First-principles data

We ran r2SCAN+SOC on a neutral Ru vacancy in Y4RuIr in C2/c (24-atom cell, from the pure elements) (remark: doubtful: it includes the strain energy of another functional's geometry) and found that its E_form is 1.75 eV.
When Hf5ZrO6 in P-6 is calculated with MACE-MPA-0 (machine-learned potential), the polycrystalline transverse sound velocity is 2.030 km/s and the Debye temperature from elastic constants is 291.3 K.
We ran r2SCAN+SOC on ordered Hf0.5Zr0.5NbSi in I4mm, No. 107 and found that its calculated bandgap is 0.00 eV.
When a (100)-oriented film of strontium manganese silicide SrMnSi (about 10 Å thick (on the ordered crystal's own axes)) is calculated with DFT (PBEsol), the vacuum work function is 3.13 eV.
When ordered GaTe0.5S0.5 in Cm, No. 8 is calculated with PET-OMAD-S+D3(BJ) (machine-learned potential), the shear modulus (VRH average) is 19.28 GPa, the aggregate Young's modulus Y (VRH) is 49.03 GPa and the VRH Poisson's ratio is 0.272.
When selenium substituting for oxygen (Se_O) (site 1 of 4) in Zn2SiO4-V (1 in 16) is calculated with MACE-MPA-0 (machine-learned potential), the energy of substitution is 5.94 eV.
When chlorine substituting for bromine (Cl_Br) in francium lanthanum silver bromide Fr2LaAgBr6 in Fm-3m, No. 225 (1 in 18) is calculated with DD-r2SCANH, the calculated largest eigenvalue gap in the neighborhood of the Fermi level is 5.983 eV and the calculated ε(lowest unoccupied) − ε(highest occupied) is 5.983 eV.
When Fr3YLu2S6 in C2/m is calculated with HISS, the hole conductivity effective mass (directional harmonic mean) is 0.662 m₀, the shear modulus (VRH average) is 29.34 GPa, the aggregate Young's modulus Y (VRH) is 73.06 GPa, the highest Gamma-point phonon wavenumber of the calculated cell is 283.3 cm^-1, the excess enthalpy over a mechanical mixture of R-3m FrLuS2 and R-3m FrYS2 is 0.610 meV per atom and the VRH Poisson's ratio is 0.245.